DFT results

crystal, space group, system, functional, remark, result, expt.
PtSr2O4, "Cmmm, orthorhombic", -, DFT (PBEsol), doubtful, mean high-frequency relative permittivity 4.345; static refractive index n(0) averaged over directions 2.084, -
NaCdPO4, I-4, +3% biaxial strain in the (100) plane, r²SCAN+D3(BJ), -, mean high-frequency relative permittivity 2.442; static refractive index n(0) averaged over directions 1.563, -
CsVOBrCl3, P1, +2% biaxial strain in the (100) plane, DFT (PBEsol), doubtful, mean high-frequency relative permittivity 3.602; static refractive index n(0) averaged over directions 1.898, -
Ge3Se5O, P1, -, DFT (PBEsol), doubtful, mean high-frequency relative permittivity 10.21; static refractive index n(0) averaged over directions 3.195, -
FrKBrCl, P2/m, -, r2SCAN meta-GGA, -, mean high-frequency relative permittivity 2.449; static refractive index n(0) averaged over directions 1.565, -
ScYLa2O6, "P-6m2, hexagonal", -, r2SCAN meta-GGA, -, mean high-frequency relative permittivity 3.536; static refractive index n(0) averaged over directions 1.880; birefringence (n_e − n_o) 0.238, -
BiAuF4, "I41/amd, tetragonal", -, DFT (PBEsol), -, mean high-frequency relative permittivity 4.107; static refractive index n(0) averaged over directions 2.027; birefringence (n_e − n_o) 0.009, -
Cs4AuCuAs2, C2/m, +1.5% uniaxial strain along [100], r2SCAN meta-GGA, doubtful, mean high-frequency relative permittivity 6.311; static refractive index n(0) averaged over directions 2.512, -
Nb2MgS6, "C2/m, monoclinic", -, DFT (PBEsol), doubtful, mean high-frequency relative permittivity 7.948; static refractive index n(0) averaged over directions 2.819, -
MgCa2N2, "Cc, monoclinic", -, r2SCAN meta-GGA, -, mean high-frequency relative permittivity 5.989; static refractive index n(0) averaged over directions 2.447, -
Cu2BeSiS4, "I-42m, tetragonal", "(100) in-plane biaxial strain of +3%, no out-of-plane cell relaxation", DFT (PBEsol), doubtful, mean high-frequency relative permittivity 7.480; static refractive index n(0) averaged over directions 2.735, -
GaIn2Sc3N6, "P2/m, monoclinic", -, DFT (PBEsol), doubtful: two programs disagree under PBEsol, mean high-frequency relative permittivity 11.86; static refractive index n(0) averaged over directions 3.444, -
MgLiRbO2, "C2/m, monoclinic", -, r²SCAN+D3(BJ)-ATM, -, mean high-frequency relative permittivity 2.906; static refractive index n(0) averaged over directions 1.705, -
cesium hydrosulfide, "P21/m, monoclinic", -, r2SCAN meta-GGA, -, mean high-frequency relative permittivity 2.689; static refractive index n(0) averaged over directions 1.640, -
Sn2GeS3Se3, "P3m1, trigonal", -, r²SCAN+D3(BJ)-ATM, doubtful, mean high-frequency relative permittivity 8.426; static refractive index n(0) averaged over directions 2.903, -
Cs2Rb2BeAs2, R-3m, -, r2SCAN meta-GGA, doubtful, mean high-frequency relative permittivity 4.415; static refractive index n(0) averaged over directions 2.101, -
Ga2TaAsO8, Cmmm, -, N12, doubtful, mean high-frequency relative permittivity 4.843; static refractive index n(0) averaged over directions 2.201, -
zinc germanate, "Cmc21, orthorhombic", -, DFT (PBEsol), -, mean high-frequency relative permittivity 4.952; static refractive index n(0) averaged over directions 2.225, "Zn2GeO4 (R-3): refractive index 1.802 (at 589 nm, greatest principal value)"
B3 beryllium telluride, -, applied [110]–[001] shear of +2.25%, r²SCAN+D3(BJ)-ATM, -, mean high-frequency relative permittivity 6.885; static refractive index n(0) averaged over directions 2.624, "unstrained BeTe (F-43m): refractive index 2.65 (at 589 nm); unstrained BeTe (zinc blende, F-43m): electronic permittivity 7 (298 K, infrared reflection)"
CsAsO3, "Pmmn, orthorhombic", -, HLE16, -, mean high-frequency relative permittivity 2.376; static refractive index n(0) averaged over directions 1.541, -
In2Sc2LuN5, "Imm2, orthorhombic", -, DFT (PBEsol), doubtful, "mean high-frequency relative permittivity 9.530; lattice thermal conductivity at 300 K, averaged over x, y and z 9.120 W m⁻¹ K⁻¹; average κ_L at 300 K (isotopically pure) 9.124 W m⁻¹ K⁻¹; static refractive index n(0) averaged over directions 3.087", -
Y4MgCaO8, "Amm2, orthorhombic", -, DFT (PBEsol), -, mean high-frequency relative permittivity 4.223; static refractive index n(0) averaged over directions 2.055, -
Na4H2O2BrCl, "Pm, monoclinic", -, r2SCAN meta-GGA, -, mean high-frequency relative permittivity 2.450; static refractive index n(0) averaged over directions 1.565, -
Ba4N2FI, "R-3m, rhombohedral", cell parameters taken from Ba4N2FBr, DFT (PBEsol), doubtful, mean high-frequency relative permittivity 6.099; static refractive index n(0) averaged over directions 2.470, -